Computed values

| Formula | Space group | System | Theory | Remark | Result |
|---|---|---|---|---|---|
| Ge3Bi2Te6 | Cm | neutral Te vacancy (site 2 of 6), 33-atom cell | optB88-vdW | - | average DOS within approximately ±0.4 eV of the Fermi level 0.355 states/eV per atom |
| δ′-NbN | P63/mmc | (10-10) facet, 5.1-Å-thick slab | DFT-r2SCAN | - | surface energy σ 2.35 J/m² |
| W2MoReS8 | Pmm2 | - | DFT-r2SCAN | - | average DOS within approximately ±0.4 eV of the Fermi level 0.221 states/eV per atom |
| GaAl5P6 | C2/m | - | DFT (LDA) | doubtful: it includes the strain energy of another functional's geometry | E_form -0.34 eV/atom |